[r²SCAN] Cs2AgI (R3m): wavenumber of the lowest-lying optical phonon at the Brillouin zone centre (negative if imaginary) = 39.30 1/cm
[HSE06+D3] 3R-MoSe2 (R3m), -2% uniaxial strain along [11-20]: wavenumber of the lowest-lying optical phonon at the Brillouin zone centre (negative if imaginary) = 177.7 1/cm